compound; symmetry; method; remark; net spin moment [Bohr magnetons per atom]
MnTaO4; I4_1md; r²SCAN+U; -; 0.7
Na4MnO4; Fmm2; r²SCAN+U; -; 0.0
Cu4MnTiO6; Cm; r²SCAN+U; -; 0.0
WSeF2; Pccn; r²SCAN+U+rVV10; -; 0.0
V3Ni2Si; Fd-3m; r²SCAN; -; 0.8
BaBi2SnS6; C2/c; r²SCAN; -; 0.0
BaZn2S3; P4_2/mnm; r²SCAN; -; 0.0
YCr2As3; P2_1/m; r²SCAN+rVV10; -; 0.0
YTiNbMo2O12; Cm; r²SCAN+rVV10; -; 0.0
PdAs2S4; Pca2_1; r²SCAN+rVV10; -; 0.0
Ru4B; Pbcm; r²SCAN; -; 0.0
NaAgSiF6; P-31c; r²SCAN; -; 0.0
CaBi; P63/mmc; r²SCAN; -; 0.0
Mg2WSe5; P2; r²SCAN+rVV10; -; 0.0
Cu4OI2; Cmme; r²SCAN+rVV10; -; 0.0
ZnCoB2O5; P-1; r²SCAN+U; -; 0.0
InZr3N5; C2/m; r²SCAN; -; 0.0
Al2Te2S; C2; r²SCAN+rVV10; -; 0.0
ZnSnSe2; Pna21; r²SCAN+rVV10; -; 0.0
AgTiNbO5; P-1; r²SCAN; -; 0.0
Zr2WB2; P4/mbm; r²SCAN; -; 0.0
Ti2Nb7WSe14S2; P-6m2; r²SCAN+rVV10; the magnetic order is undecided; 0.1
AuSbF2; P-1; r²SCAN+rVV10; -; 0.0
WAsO4; P-1; r²SCAN+rVV10; -; 0.0
AcThPaO6; Imm2; r²SCAN; -; 0.0
LiNiO2; C2/m; r²SCAN+U; -; 0.0
ZrTi2C3; P-3m1; r²SCAN; -; 0.0
MgSiO3; Fddd; SCAN; -; 0.0
GeTeS; I4/mmm; r²SCAN+rVV10; -; 0.0
NH4CrCl3; P2_1/c; r²SCAN+rVV10; -; 0.0
Y2ZrO5; Pnma; r²SCAN; -; 0.0
Tm2GeTe4; P4_122; r²SCAN+rVV10; 4f moments left out; 0.0